DFT results

1. FeCuK₃O₄ (Cmcm): PBE+U ΔEf -1.49 eV atom⁻¹
2. GaIn₂P₂Sb (P3m1): PET-OMAD-S (machine-learned potential) ΔEf -0.12 eV atom⁻¹
3. Cu₂AgAuCe₄ (Pmmm): GGA-PBE ΔEf -0.19 eV atom⁻¹
4. InAuSSe (R3m): SevenNet-l3i5 (machine-learned potential) ΔEf -0.17 eV atom⁻¹
5. HfW₃Se₆Te₂ (P3m1): MACE-MPA-0 (machine-learned potential) (remark: doubtful: it includes the strain energy of another functional's geometry) ΔEf -0.54 eV atom⁻¹
6. Pd2Si (I4/mmm): r²SCAN ΔEf -0.63 eV atom⁻¹; vs experiment: Pd2Si (P-62m): formation enthalpy -240 kJ/mol, or -0.828 eV/atom (298 K)
7. CoMo₃ (Pm3̄n): GGA-PBEsol ΔEf 0.06 eV atom⁻¹
8. Sb₂AlP₂As (P3m1): GGA-PBE ΔEf -0.04 eV atom⁻¹
9. ZnCu₃ (Pmmm): MACE-MPA-0 (machine-learned potential) ΔEf -0.05 eV atom⁻¹; vs experiment: ZnCu3 (phase not stated): formation enthalpy -30.1 kJ/mol (298 K)
10. manganese monosilicide (F4̄3m): GGA-PBEsol ΔEf 0.84 eV atom⁻¹; vs experiment: MnSi (P213): formation enthalpy -58.8 kJ/mol (298 K)
11. WSSe, freestanding sheet: PET-MAD-S 1.6 (machine-learned potential) ΔEf -0.77 eV atom⁻¹
12. SnMg₂GeO₆ (R3): SevenNet-l3i5 (machine-learned potential) ΔEf -2.09 eV atom⁻¹
13. TaW (P3m1): r²SCAN ΔEf 0.35 eV atom⁻¹
14. tin carbide (Cm): r²SCAN (remark: doubtful: it includes the strain energy of another functional's geometry) ΔEf 0.92 eV atom⁻¹
15. Cu₃Co₂ (R3̄m): GGA-PBE (remark: doubtful: it includes the strain energy of another functional's geometry) ΔEf 0.07 eV atom⁻¹
16. NiPtCoW (Pmmm): PET-OMat-S (machine-learned potential) ΔEf -0.04 eV atom⁻¹
17. LuNbC2 (R-3m): GGA-PBEsol ΔEf -0.62 eV atom⁻¹
18. Pd₃IrSi₄ (P4mm): GGA-PBEsol (remark: doubtful: it includes the strain energy of another functional's geometry) ΔEf -0.58 eV atom⁻¹
19. ZnHg₂S₂Se (P3m1): PET-OMAD-S (machine-learned potential) ΔEf -0.34 eV atom⁻¹
20. SnSi₃ (P3m1): LDA ΔEf 0.13 eV atom⁻¹
21. titanium tribromide, freestanding sheet: GGA-PBEsol ΔEf -1.40 eV atom⁻¹
22. nickel antimonide (Fm3̄m): GGA-PBE ΔEf 0.00 eV atom⁻¹; vs experiment: NiSb (γ, P63/mmc): formation enthalpy -66.2 kJ/mol
23. hexagonal zinc sulfide: GGA-PBE ΔEf -0.80 eV atom⁻¹; vs experiment: ZnS (cubic, F-43m): formation enthalpy -205.2 kJ/mol (298 K)
24. V₂CoCa₂O₈ (Cmce): PBE+U ΔEf -2.60 eV atom⁻¹